Compound & Symmetry & System & Theory & Remark & ΔHf [eV/atom] \\
\hline
Eu4PdCuZn2 & P-6m2 & - & rVV10 & - & -0.33 \\
ScSiSe3 & R-3, no. 148 & - & PET-MAD-S 1.6+D3(BJ) (machine-learned potential) & - & -1.23 \\
BaMg2Ge2 & I4/mmm, no. 139 & - & r2SCAN & - & -0.56 \\
MgCoGa & P4/nmm, no. 129 & - & r2SCAN & - & -0.12 \\
BeCd3S2Se2 & R3m, no. 160 & - & PBEsol & - & -0.61 \\
MoWCu2Rh2 & Imm2, no. 44 & - & PBEsol & - & 0.19 \\
Zn2Ge2PAs3 & Amm2, no. 38 & - & PBEsol & - & -0.08 \\
NaBi2NbSe6 & C2/m, no. 12 & - & PBEsol & - & -0.47 \\
K3InF6 & I4/m, no. 87 & - & PBEsol & - & -2.73 \\
SrRh2SiGe & Cm, no. 8 & - & HSE06 & - & -1.00 \\
H2TeNF5 & P2_1, no. 4 & - & LDA & - & -1.50 \\
Be2SnSiPAs3 & P1, no. 1 & - & HSE06 & - & -0.29 \\
Li2USe3 & C2/m, no. 12 & - & SevenNet-0 (machine-learned potential) & - & -1.24 \\
HgGeTe & Pmn2_1, no. 31 & - & r2SCAN & - & 0.03 \\
WMoRuCu & Pmm2, no. 25 & - & PBEsol & - & 0.16 \\
K3Rb3H4F2 & C2, no. 5 & - & r²SCAN+D4+SOC & - & -1.16 \\
SnMo3SSe7 & P3m1, no. 156 & - & HSE06 & doubtful: it includes the strain energy of another functional's geometry & -0.46 \\
Cd5HgS3Te3 & Cm, no. 8 & - & LAK & doubtful: it includes the strain energy of another functional's geometry & -0.61 \\
PtS2O8 & C2/m, no. 12 & - & LDA & doubtful: it includes the strain energy of another functional's geometry & -1.30 \\
Y3ScAl4 & Im-3m, no. 229 & - & r²SCAN-L & doubtful: it includes the strain energy of another functional's geometry & -0.43 \\
Mg2RhCuO6 & R3, no. 146 & - & RPA@r²SCAN & - & -1.44 \\
Ba2PdNiSb2 & P-6m2, no. 187 & - & r2SCAN & - & -0.86 \\
Cr2Cu5Ni & I4/mmm, no. 139 & - & r²SCAN+rVV10 & - & 0.14 \\
Dy2Pt5Si2 & P4/mmm, no. 123 & - & PBEsol & - & -1.09 \\
RbTlAg2Te2 & P-3m1, no. 164 & P-3m1 order with 62% unlike pairs & PET-OMAD-S (machine-learned potential) & - & -0.35 \\
Sc6HfZr & Pmm2, no. 25 & - & AM05 & doubtful: it includes the strain energy of another functional's geometry & 0.03 \\
In2Ga4PSb5 & P3m1, no. 156 & - & vdW-DF-cx & doubtful: it includes the strain energy of another functional's geometry & -0.04 \\
PtRh3Al4 & Im-3m, no. 229 & - & RPA@PBEsol & doubtful: it includes the strain energy of another functional's geometry & -1.04 \\
MgCd2ZnTe4 & R3m & - & OFR2 & doubtful: it includes the strain energy of another functional's geometry & -0.58 \\
NbPtS4 & P2/m & - & MS-B86bl & doubtful: it includes the strain energy of another functional's geometry & -0.44 \\
CaSbO3 & R-3 & - & r2SCAN & - & -2.24 \\
MgHg5Se6 & R32, no. 155 & - & LAK & - & -0.20 \\